- Al5AsSb4 (I-4): DFT (PBEsol) frequency of the lowest Γ-point optical mode (negative values denote imaginary frequencies) 78.91 cm⁻¹, direction-averaged optical dielectric constant 11.65, Tr(κ$_{L}$)/3 at room temperature 27.81 W m-1 K-1, in-plane (⊥ c) lattice thermal conductivity at room temperature 28.02 W m-1 K-1, c-axis lattice thermal conductivity at room temperature 27.41 W m-1 K-1, κ$_{l}$,avg (300 K, no isotope scattering) 28.21 W m-1 K-1
- cubic TaCo$_{2}$Al (Fm$\bar{3}$m, No. 225), uniaxial strain ε = -0.75% along [110]: SevenNet-0 (machine-learned potential) frequency of the lowest Γ-point optical mode (negative values denote imaginary frequencies) 51.24 cm⁻¹
- YLu2F3Br6 (C2/m), -0.5% uniaxial strain along [001]: HSE06+D3(BJ) frequency of the lowest Γ-point optical mode (negative values denote imaginary frequencies) 41.06 cm⁻¹
- orthorhombic Ge$_{2}$Sn$_{4}$SiC (Amm2, No. 38), +1.6% [100] uniaxial strain, lateral dimensions fixed: DFT (PBEsol) frequency of the lowest Γ-point optical mode (negative values denote imaginary frequencies) 40.06 cm⁻¹
- orthorhombic Ti$_{3}$GeO$_{8}$ (Pmmm, No. 47): DFT (PBEsol) (remark: doubtful: two programs disagree under PBEsol) frequency of the lowest Γ-point optical mode (negative values denote imaginary frequencies) -78.94 cm⁻¹
- D023 Pd$_{3}$In: MACE-MPA-0 (machine-learned potential) frequency of the lowest Γ-point optical mode (negative values denote imaginary frequencies) 85.73 cm⁻¹
- tetragonal AlSc$_{3}$Ru$_{2}$ (P4/mmm, No. 123): PET-OMat-S (machine-learned potential) frequency of the lowest Γ-point optical mode (negative values denote imaginary frequencies) 104.3 cm⁻¹
- orthorhombic VZr$_{2}$CN$_{2}$ (Imm2, No. 44): DFT (PBEsol) frequency of the lowest Γ-point optical mode (negative values denote imaginary frequencies) 166.6 cm⁻¹
- rhombohedral RbNa$_{4}$AuP$_{2}$ (R$\bar{3}$m, No. 166): HSE03 frequency of the lowest Γ-point optical mode (negative values denote imaginary frequencies) 43.50 cm⁻¹
- orthorhombic CuSbS (Pnma, No. 62): PET-OMAD-S (machine-learned potential) frequency of the lowest Γ-point optical mode (negative values denote imaginary frequencies) 21.53 cm⁻¹
- In3Al2P4Sb (Imm2), +1.6% uniaxial strain along [100], other dimensions held: SevenNet-0 (machine-learned potential) frequency of the lowest Γ-point optical mode (negative values denote imaginary frequencies) 45.15 cm⁻¹
- orthorhombic TeSe$_{3}$O$_{8}$ (Ama2, No. 40), uniaxial strain ε = -2% along [010]: HSE06+D3(BJ) frequency of the lowest Γ-point optical mode (negative values denote imaginary frequencies) 28.07 cm⁻¹
- rhombohedral Mg$_{4}$AuAg$_{2}$ (R$\bar{3}$m, No. 166): DFT (PBEsol) frequency of the lowest Γ-point optical mode (negative values denote imaginary frequencies) 66.55 cm⁻¹, phonon-limited basal-plane resistivity at room temperature 5.172 uOhm cm, phonon-induced electrical resistivity in the c direction at room temperature 10.38 uOhm cm, EPC constant λ 0.191, conduction-electron mean free path at room temperature 24.82 nm
- trigonal Au$_{2}$In$_{2}$Sb (P$\bar{3}$m1, No. 164): hybrid DFT (HSE06) frequency of the lowest Γ-point optical mode (negative values denote imaginary frequencies) 49.05 cm⁻¹
- orthorhombic In$_{3}$AlNAs$_{3}$ (Pmm2, No. 25), pressurized to 2 GPa: DFT (PBEsol) frequency of the lowest Γ-point optical mode (negative values denote imaginary frequencies) 30.40 cm⁻¹
- hexagonal TaWS$_{4}$ (P$\bar{6}$m2, No. 187): HSE06+D3(BJ) frequency of the lowest Γ-point optical mode (negative values denote imaginary frequencies) 33.15 cm⁻¹
- tetragonal Y$_{2}$O$_{2}$BrI (P4mm, No. 99), [110]–[001] shear strain: +4.5%: r2SCAN+D3(BJ) frequency of the lowest Γ-point optical mode (negative values denote imaginary frequencies) 62.80 cm⁻¹
- tetragonal SrPbCl$_{4}$ (P4/mmm, No. 123): optB88-vdW frequency of the lowest Γ-point optical mode (negative values denote imaginary frequencies) 45.57 cm⁻¹
- rhombohedral Lu$_{2}$NS (R3m, No. 160): hybrid DFT (HSE06) frequency of the lowest Γ-point optical mode (negative values denote imaginary frequencies) 112.1 cm⁻¹
- tetragonal Y$_{3}$Au$_{2}$In (P4/mmm, No. 123), biaxially strained by -1% in the (100) plane: PET-OMat-S (machine-learned potential) frequency of the lowest Γ-point optical mode (negative values denote imaginary frequencies) 44.61 cm⁻¹
- Rb2Ca2SbBi (P4mm), +3% uniaxial strain along [100]: DFT (PBEsol) frequency of the lowest Γ-point optical mode (negative values denote imaginary frequencies) 39.21 cm⁻¹
- trigonal CsYSe$_{2}$ (P$\bar{3}$m1, No. 164): PET-OMAD-S+D3(BJ) (machine-learned potential) frequency of the lowest Γ-point optical mode (negative values denote imaginary frequencies) 53.33 cm⁻¹
- B19 VPt, uniaxial strain ε = +3% along [001]: DFT (r2SCAN) frequency of the lowest Γ-point optical mode (negative values denote imaginary frequencies) 87.13 cm⁻¹
- tetragonal TaVPd$_{2}$Al$_{2}$ (P$\bar{4}$m2, No. 115): DFT (r2SCAN) frequency of the lowest Γ-point optical mode (negative values denote imaginary frequencies) 135.7 cm⁻¹